The I_Te defect (site 1 of 2) in Cd1 Cu2 Ge1 S1 Te3 (space group No. 8) (1/12 substitution) was studied in r²SCAN+SOC (remark: doubtful: it includes the strain energy of another functional's geometry), where its ΔE_sub equals 0.45 eV.
Al6 Rh1 Zn2 (space group No. 189) was studied in MACE-MPA-0 (machine-learned potential), where its bulk modulus equals 87 GPa.
Al6 As5 P1 (space group No. 146) was studied in r²SCAN, where its computed E_gap equals 2.13 eV.
The (010) surface of Mg6 Pd5 Sn1 (space group No. 71) (10.0 Å slab) was studied in HSE06, where its E_vac − EF equals 3.28 eV.
The neutral Al_Hf defect in Al4 C6 Hf1 Zr2 (space group No. 166) (calculated in a cell of 52 atoms) was studied in r²SCAN+SOC, where its D(E) averaged from about 0.4 eV below to about 0.4 eV above EF equals 0.175 states/eV per atom.
Within r²SCAN, the (11-20) surface of Zr4SnC2Se (space group P-6m2) (6.8 Å film) is found to have an E_surf of 2.01 J m-2.
Within r²SCAN+SOC, the (10-10) surface of Al3 Ca2 Pd1 (space group No. 194) (9.7 Å slab) is found to have a D(E) averaged from about 0.2 eV below to about 0.2 eV above EF of 0.468 states/eV per atom.
Within HSE06, Sc4Ir3 (space group R-3m) is found to have a D(E) averaged from about 0.2 eV below to about 0.2 eV above EF of 0.546 states/eV per atom.